Calculated properties

Task: estimate the PBEsol on HSE06 geometries result for Tc_Ti in rutile (TiO2) (charge -2, spin 3/2, about Cs symmetry, nucleus: Tc with 6 O at 1.97 to 2.06 Å, part of the defect and with the most spin) (remark: transition-metal guests' couplings missed their lab check; this charge is never the stable one; the orbital term is left out, and may be large).
Answer: isotropic hyperfine coupling constant a_iso of ⁹⁹Tc -152 MHz and technetium-99 anisotropic hyperfine coupling b (A∥ = a + 2b) 35.8 MHz